Na3BiO3 [No. 217], mobile electrons by r²SCAN + spin-orbit coupling (remark: The electrons are so heavy that they may hop rather than move in bands, which the calculation assumes) => maximum power factor divided by relaxation time at 300 K 4.3 ×10¹⁰ W/(m K² s), maximum power factor divided by relaxation time at 600 K 3.5 ×10¹⁰ W/(m K² s), maximum power factor divided by relaxation time at 900 K 3.5 ×10¹⁰ W/(m K² s)
RhTeCl [No. 12], positive charge carriers (holes) by HSE06 + spin-orbit coupling => maximum PF/τ at 300 K with a Seebeck coefficient of at least 100 μV/K in magnitude 15 ×10¹⁰ W/(m K² s)
Sc2Se3 [No. 148], mobile electrons by HSE06 + spin-orbit coupling => maximum power factor divided by relaxation time at 300 K 26 ×10¹⁰ W/(m K² s), maximum power factor divided by relaxation time at 600 K 37 ×10¹⁰ W/(m K² s), maximum power factor divided by relaxation time at 900 K 42 ×10¹⁰ W/(m K² s)
MgIn2Se2S2 [R-3m], holes by HSE06 + spin-orbit coupling => maximum power factor divided by relaxation time at 300 K 14 ×10¹⁰ W/(m K² s), maximum power factor divided by relaxation time at 600 K 31 ×10¹⁰ W/(m K² s), maximum power factor divided by relaxation time at 900 K 45 ×10¹⁰ W/(m K² s)
Cu2GeO3 [No. 44], mobile electrons by r²SCAN + spin-orbit coupling (remark: The undoped crystal's own electrons and holes change the coefficient by 10 μV/K or more up to 10¹⁹ per cm³ at 300 K, up to 10²⁰ at 600 K and up to 10²⁰ at 900 K, and the second set's often at heavier doping and lower temperature too. Those values hang on the gap, and on giving electrons and holes the same relaxation time. r2SCAN can close a real gap. HSE06 gives these bands a gap of 1.30 eV) => maximum power factor divided by relaxation time at 300 K 1.9 ×10¹⁰ W/(m K² s), maximum power factor divided by relaxation time at 600 K 5.9 ×10¹⁰ W/(m K² s), maximum power factor divided by relaxation time at 900 K 11 ×10¹⁰ W/(m K² s)
SrLaGa3O7 [No. 35], mobile electrons by HSE06 + spin-orbit coupling => maximum power factor divided by relaxation time at 300 K 2.6 ×10¹⁰ W/(m K² s), maximum power factor divided by relaxation time at 600 K 7.2 ×10¹⁰ W/(m K² s), maximum power factor divided by relaxation time at 900 K 13 ×10¹⁰ W/(m K² s)
ZnGaAlSe4 [No. 82], positive charge carriers (holes) by HSE06 + spin-orbit coupling => maximum PF/τ at 300 K with a Seebeck coefficient of at least 100 μV/K in magnitude 11 ×10¹⁰ W/(m K² s)
Sr2ZnZrS5 [Cmc21], holes by r²SCAN + spin-orbit coupling (remark: The undoped crystal's own electrons and holes change the coefficient by 10 μV/K or more up to 10¹⁸ per cm³ at 900 K, and the second set's often at heavier doping and lower temperature too. Those values hang on the gap, and on giving electrons and holes the same relaxation time. r2SCAN usually makes a gap too narrow. HSE06 gives these bands a gap of 1.73 eV) => maximum power factor divided by relaxation time at 300 K 7.4 ×10¹⁰ W/(m K² s), maximum power factor divided by relaxation time at 600 K 16 ×10¹⁰ W/(m K² s), maximum power factor divided by relaxation time at 900 K 24 ×10¹⁰ W/(m K² s)
ErVO4 [I41/amd], electrons by r²SCAN + spin-orbit coupling => maximum power factor divided by relaxation time at 300 K 4.4 ×10¹⁰ W/(m K² s), maximum power factor divided by relaxation time at 600 K 12 ×10¹⁰ W/(m K² s), maximum power factor divided by relaxation time at 900 K 20 ×10¹⁰ W/(m K² s)
Ba2AuN [No. 166], mobile electrons by r²SCAN + spin-orbit coupling (remark: The undoped crystal's own electrons and holes change the coefficient by 10 μV/K or more up to 10¹⁸ per cm³ at 600 K and up to 10¹⁹ at 900 K, and the second set's often at heavier doping and lower temperature too. Those values hang on the gap, and on giving electrons and holes the same relaxation time. r2SCAN usually makes a gap too narrow. HSE06 gives these bands a gap of 0.93 eV) => maximum power factor divided by relaxation time at 300 K 7.5 ×10¹⁰ W/(m K² s), maximum power factor divided by relaxation time at 600 K 21 ×10¹⁰ W/(m K² s), maximum power factor divided by relaxation time at 900 K 41 ×10¹⁰ W/(m K² s)
BeAs2 [No. 15], positive charge carriers (holes) by HSE06 + spin-orbit coupling => maximum PF/τ at 300 K with a Seebeck coefficient of at least 100 μV/K in magnitude 4.5 ×10¹⁰ W/(m K² s), maximum PF/τ at 600 K with a Seebeck coefficient of at least 100 μV/K in magnitude 28 ×10¹⁰ W/(m K² s)
AgInTeS4 [Imma], electrons by r²SCAN + spin-orbit coupling (remark: The undoped crystal's own electrons and holes change the coefficient by 10 μV/K or more up to 10¹⁸ per cm³ at 900 K, and the second set's often at heavier doping and lower temperature too. Those values hang on the gap, and on giving electrons and holes the same relaxation time. r2SCAN usually makes a gap too narrow. HSE06 gives these bands a gap of 1.16 eV) => maximum power factor divided by relaxation time at 300 K 5.2 ×10¹⁰ W/(m K² s), maximum power factor divided by relaxation time at 600 K 15 ×10¹⁰ W/(m K² s), maximum power factor divided by relaxation time at 900 K 25 ×10¹⁰ W/(m K² s)